Simulation summary

LaZnAl in C2/m
functional: PBEsol
elastic Debye temperature: 309.1 K

Sr2CaV2O7 in Amm2, no. 38
functional: PET-OMAD-S (machine-learned potential)
elastic Debye temperature: 588.9 K

W3Ta2MoAl2 in Pm
functional: r²SCAN
elastic Debye temperature: 401.5 K

MgHg2STeSe in P1, no. 1
functional: HSE06
elastic Debye temperature: 175.6 K

ordered Sn0.25Ge0.75Se2 in C2, no. 5
functional: PBEsol
elastic Debye temperature: 155.8 K

CsNaPo in P4/nmm
functional: PBEsol
elastic Debye temperature: 115.5 K

Ti4Au4Al3Tl in P-43m
functional: HSE06
elastic Debye temperature: 309.3 K

Mg2LaCd3 in Amm2, no. 38
functional: PET-OMat-S (machine-learned potential)
elastic Debye temperature: 159.6 K

CuCdHgAlS4 in I-4, no. 82
functional: r²SCAN
elastic Debye temperature: 264.2 K

ordered In0.5Ga1.5NSb in Cm, no. 8
functional: PBEsol
elastic Debye temperature: 283.0 K

Rb2CaZn2Se3S in Cm, no. 8
functional: HSE06
elastic Debye temperature: 215.4 K

TiAgAl2 in I-4m2, no. 119
functional: PBEsol+SOC
elastic Debye temperature: 414.7 K

Yb2AgAuIn4 in Amm2, no. 38
functional: r²SCAN
elastic Debye temperature: 213.9 K

Al3B2As5 in Imm2
functional: PET-OMat-S+D3(BJ) (machine-learned potential)
elastic Debye temperature: 454.3 K

Hg3Zn3S4Te2 in Cm
functional: Stillinger-Weber (force field)
elastic Debye temperature: 232.0 K

Y5HfP6 in C2/m, no. 12
functional: PBEsol
elastic Debye temperature: 430.2 K